Fm-3m HoS(100) on I4/mmm Sr2TiO4(001) by r2SCAN+rVV10 => shortest interfacial contact distance 2.17 Å, interface dipole barrier 1.22 eV
orthorhombic Pd2B(110) on tetragonal InGaP2(100) [zincblende (110)] by r2SCAN+rVV10 => shortest interfacial contact distance 2.39 Å, interface dipole barrier -0.12 eV
rhombohedral Ni3Se2(10-11) on cubic CdTe(100) by r2SCAN+rVV10 => shortest interfacial contact distance 2.59 Å, interface dipole barrier 0.02 eV
Heusler Co2MnSn(110) on tetragonal AgAlSe2(101) by r2SCAN+rVV10 => shortest interfacial contact distance 2.35 Å, interface dipole barrier -0.11 eV